crystal & symmetry & system & method & softest optical mode frequency at q = 0 (negative if unstable) [cm⁻¹] \\
\hline
Pb2ZnH6 & I4/mmm & - & GGA-PBEsol & -102.2 \\
hcp Ru & P63/mmc & -1% biaxial strain in the (0001) plane & GFN1-xTB (tight binding) & 159.5 \\
hcp Re & P6$_{3}$/mmc & under biaxial strain of +1.5% in the (0001) plane & r²SCAN & 40.08 \\
Al2TeSe & - & sheet & GGA-PBE & 53.52 \\
monoclinic PdCu$_{4}$Al$_{4}$Sn & Cm & - & PET-OMat-S (machine-learned potential) & 85.76 \\
hexagonal CuAl & P$\bar{6}$m2 & -0.75% [0001] uniaxial strain & LDA & 186.8 \\
cubic GaAs & - & under biaxial strain of -3% in the (001) plane & revPBE & 262.5 \\
tetragonal AgI & P4/nmm & - & PBE+D3(BJ) & 37.41 \\
orthorhombic W$_{2}$MoSi$_{6}$ & C222 & -1.5% axial strain along [001] at fixed cross-section & MACE-MPA-0 (machine-learned potential) & 131.1 \\
Mn2CoPdSb2 & R3m & - & PET-OMat-S (machine-learned potential) & 80.16 \\
HfSiS & P4/nmm & - & AM05 & 101.2 \\
wurtzite CdSe & - & - & PET-OMAD-S (machine-learned potential) & 31.75 \\
CaCO3 & R3m & - & GGA-PBE & -129.6 \\
tetragonal Cu$_{2}$MnPtS$_{4}$ & I$\bar{4}$2m & - & MACE-MPA-0 (machine-learned potential) & 45.73 \\
BiTiBaNaO6 & No. 216 & - & SevenNet-0 (machine-learned potential) & -82.62 \\
WO3 & Pm-3m & +2.4% biaxial strain in the (001) plane & PET-OMat-S (machine-learned potential) & -197.8 \\